First-principles data

When MnAu3S4 in No. 121 is calculated with PBEsol+DMFT, the largest persistent d-electron local moment in the paramagnet is 2.406 μB and the maximum equal-time d-shell moment is 2.944 μB.